Q: What does PET-OMat-S (machine-learned potential) give for Ni2Ge (P63/mmc) (+2% biaxial strain in the (0001) plane) (remark: without LO-TO splitting)?
A: The ω_max(Γ) is 261 cm^-1.